Compound; System; Functional; Remark; Result
amorphous phase of InGaZnO4 (3 K/ps quench); O atom (neighbours Ga at 1.83 Å (which has 4 O), Zn at 2.01 Å (4 O), Zn at 2.05 Å (5 O), Zn at 2.30 Å (5 O)), defect-free, melt-quenched sample 8; LAK ΔSCF on r²SCAN geometries; "not checked against measurements; a learned potential made the glass"; O 1s core-level shift (CLS) from the mean O binding energy in the pristine film -0.27 eV
4H-SiC (P63mc) with a substitutional In concentration of 1.3×10²¹/cm³ (2.78% of C lattice sites); ordered neutral h-site dopants, 4 Si neighbors, undoped-host lattice (r2SCAN), site sym. 3m, w/o SOC; TASK on r²SCAN geometries; "not checked against measurements; another form is close in energy, and other methods may prefer it"; "calculated mean energy of the minority-spin In p level in the gap (above the valence band edge) 1.76 eV; calculated bottom of the minority-spin In p level in the gap (above the valence band edge) 1.24 eV; calculated top of the minority-spin In p level in the gap (above the valence band edge) 2.51 eV; filling of the minority-spin In p level in the gap 72 %; share on In of the minority-spin In p level in the gap 32 %"